First-principles data

Formula  Functional  Calculated E_gap [eV]
tetragonal magnesium orthotitanate  HSE06  5.2